Calculated properties

When Ta2CoNiSi4 (Pm, #6) is calculated with SevenNet-l3i5 (machine-learned potential), the formation energy per atom is -0.37 eV per atom.